Simulation summary

- Si_2O≡Si• dangling bond with added OH, near the Al2O3/Si(001) interface, 0.6 Å inside the Si from interface 1, where its top (001) surface meets Al2O3: hybrid DFT (HSE06) (remark: one site in one model; the site was built around H, so may be tight; a lower structure may be missing; not checked against measurements) binding energy (positive if bound) relative to a free OH radical, charge 0 before and after 4.92 eV, binding energy (positive if bound) relative to a free OH radical, Fermi level at the VBM of Si 4.34 eV, ΔE_b (positive if bound) vs. free •OH, E_F = (E_VBM + E_CBM)/2 of Si 4.90 eV, E_bind (gas-phase OH radical reference, >0 = bound), E_F = E_CBM of Si 4.74 eV
- Si dangling bond (backed by two O and one Si) with added OH near the interface of SiO2 on Si(001) (model 2), z = 0.9 Å into amorphous SiO2, with z = 0 at interface 1: hybrid DFT (HSE06) (remark: one site in one model; a nearby site is lower; a lower state of another sort isn't counted; the site was built around H, so may be tight; a lower structure may be missing; not checked against measurements) binding energy (positive if bound) relative to a free OH radical, charge 0 before and after 5.37 eV